DFT results

[DFT (r2SCAN)] near-interface V_O for SiO2 on the polar c-plane faces of 4H-SiC, 5.2 Å into the amorphous SiO2 from interface 1, the Si face, (0001), of 4H-SiC against SiO2, total charge +1, reaction: Si-H-Si → Si-Si + H on a nearby anion (remark: one path at one site in one model; not checked against measurements): forward barrier = 2.48 eV